Computed values

When amorphous Cu–Y–Al–Si (56 at.% Cu, 21 at.% Y, 8 at.% Al and 15 at.% Si) is calculated with r²SCAN (remark: a learned potential made the glass; the density missed its lab check), the mean coordination by solid-angle shells is 11.450 and the mean bond length by solid-angle shells is 2.791 Å.

When TiFeRh2 (P4/mmm) is calculated with r²SCAN + spin-orbit coupling, the magnetocrystalline anisotropy constant is 0.43 MJ/m³ and the E_MCA is 0.15 meV per magnetic atom.

When Cs2Tl3OsO6 (No. 12) is calculated with r²SCAN, the magnitude of e²qQ/h at the Os site is 323 MHz and the max. NQR freq. (Os) is 177 MHz.

We ran r²SCAN + spin-orbit coupling on YFe5Al7 (Imm2) and found that its mL(Y) with spins along the c direction is -0.006 μB and its orbital moment μL of Y for spins parallel to the a axis is -0.014 μB.

We ran HSE06 + spin-orbit coupling on MgCdSi2As4 (No. 82) and found that its intrinsic c-axis thermopower at 900 K is -224 uV/K.

We ran r²SCAN on β-Li2SO4 (300 K) and found that its κL ∥ a (within one 100 nm grain) is 3.3 W/m-K, its intragranular κ_lat along the b axis (grain size 100 nm) is 4.8 W/m-K and its grain-interior phonon thermal conductivity parallel to c at 100 nm grain size is 3.3 W/m-K.

We ran r²SCAN on eitelite Na2Mg(CO3)2 (300 K) and found that its a-axis lattice thermal conductivity is 4.0 W/m-K, its b-direction phonon thermal conductivity kph is 4.0 W/m-K and its κL along c is 3.1 W/m-K.

We ran r²SCAN + spin-orbit coupling on MgCdMnTe3 (P3m1) and found that its Mn orbital magnetic moment (spin quantization axis along [0.50 1 −0.56]) is 0.025 μB and its orbital moment μL of Mn for spins parallel to the a axis is 0.025 μB.